- Mg2ZnHg4Te7 in R3m: PET-MAD-S 1.6 (machine-learned potential) formation energy -0.5 eV per atom
- WMo3S6Se2 in Imm2, at 2 GPa: GFN1-xTB (tight binding) (remark: doubtful: it relaxed to a cell whose proportions differ from the given one's by over 8%) electron band mass 0.85 m_0
- K3NaAu2As2 in Pm: HSE06 computed smallest direct gap 1.483 eV
- Tl4RuO4 in C2/m: PBEsol net spin moment 0.2 μB per atom
- SiSn in P-3m1, uniaxial [11-20] strain of +2%: PBEsol E_strain 3.177 meV atom⁻¹, tension-positive uniaxial stress 1.821 GPa
- fcc gallium: r²SCAN average DOS within approximately ±0.2 eV of the Fermi level 0.372 states/eV per atom, average band velocity magnitude at EF 16.74 10⁵ m/s, energy difference ΔE with respect to the Pa-3 phase -22.89 meV atom⁻¹
- Mg3NiAu2 in P4/mmm: PBEsol bulk modulus K 95 GPa
- NiPd3Ge4 in Pm: r²SCAN atomic volume 15 Å³/atom
- Ba2Au4GaGe3 in P-4m2: PBEsol formation energy -0.6 eV per atom
- chromium(III) fluoride (CrF3) in Pm-3m: optB86b-vdW+U net spin moment 0.7 μB per atom
- Sr3SnSe in Pm-3m: PET-OMat-S (machine-learned potential) atomic volume 40 Å³/atom
- NbCoAl in P-62m: PBEsol volumetric mass density 7.093 g/cm³, average nearest-neighbour interatomic distance 2.481 angstrom, cell parameter a 6.634 angstrom, c 3.295 angstrom, mean bond length between the Nb site and its 13 nearest neighbours 2.825 angstrom